Calculated properties

1. tetragonal BaWO$_{4}$, zirconium on the tungsten site (Zr$_{\mathrm{W}}$), 1/8 substitution: HSE06 substitution energy 3.6 eV
2. TiZrTaSe$_{6}$, cobalt on the titanium site (Co$_{\mathrm{Ti}}$) in a sheet, 1/4 substitution: MACE-MPA-0 (machine-learned potential) substitution energy 3.3 eV
3. tetragonal Ti$_{2}$MnPt$_{2}$CuAl$_{2}$ (P$\bar{4}$m2), germanium on the aluminum site (Ge$_{\mathrm{Al}}$), 1/8 substitution: MACE-MPA-0 (machine-learned potential) substitution energy 1.0 eV
4. Fr4AuBr3 (Cmmm), Zn substituting for Au, 1 in 4: r2SCAN+D3(BJ)-ATM (remark: doubtful: it includes the strain energy of another functional's geometry) substitution energy 1.8 eV